Calculated properties

formula	case	theory	remark	result
HF-mediated aqueous Si-O bond scission in Si(C2H5)(CH3)2-OSiH3, modelling a silylated oxide or a low-k film	direct reaction in 1 M etchant without forming an adduct, 3 extra explicit solvent waters	PBE0-D3(BJ)/SMD//B3LYP-D4	this method missed its lab check	Gibbs energy of the reactant complex relative to the separated reactants (25 °C) 23.5 kJ/mol; Gibbs energy of the transition state relative to the separated reactants (Si-F forms, Si-O breaks and 4 H transfers, 25 °C) 109.9 kJ/mol; Gibbs energy of the product complex relative to the separated reactants (25 °C) 19.0 kJ/mol
rutile TiO2 codoped with 1 Er_Ti and 1 F_O per 8 f.u.	energetically preferred among the configurations studied, no residual stress, space group No. 8 (Cm), a ≤ b (ideal rutile host axes), monodomain at 0 K with strain held fixed	DFT (LDA)	the same calculation in r2SCAN+rVV10 missed its lab check; functionals disagree on how polar it is; the cell is polar, so this may be a frozen ferroelectric's response; undoped rutile TiO2 comes out much too soft	lowest principal static permittivity 54.2; middle principal static permittivity 66.3; highest principal static permittivity 95.0
gaseous Mg(NH2)2	name: diamidomagnesium	binary-encounter-Bethe (BEB) theory on G0W0 levels//ωB97X-D3(BJ)	not checked against measurements	total electron-impact ionization cross section at 10 eV 0.361 Å²; total electron-impact ionization cross section at 12 eV 1.01 Å²; total electron-impact ionization cross section at 15 eV 2.21 Å²; total electron-impact ionization cross section at 20 eV 4.26 Å²; total electron-impact ionization cross section at 30 eV 6.80 Å²; total electron-impact ionization cross section at 50 eV 8.70 Å²
second intermediate in the aqueous cleavage of the Ge-Ge bond of Ge(GeH3)(OH)2-GeH3 (a cluster model of germanium) by HF2⁻	4 further explicit waters, etchant at 1 mol/L, associative path; at this point: with the bond broken and a new group on the center	ωB97M-V/SMD//B3LYP-D4	-	intrinsic atomic orbital charge on the central Ge 1.38 e; intrinsic atomic orbital charge on the leaving Ge -0.38 e; Ge-F Wiberg bond order (new bond) 0.60